First-principles data

## CHCHCHCCHO* on Cu(111)
rev-vdW-DF2 results
shortest C-Cu distance (adsorbate C, surface Cu): 2.05 angstrom
shortest O-Cu distance (adsorbate O, surface Cu): 2.01 angstrom
longest carbon-carbon bond length in the adsorbate: 1.44 angstrom
C–O bond length in the adsorbate: 1.26 angstrom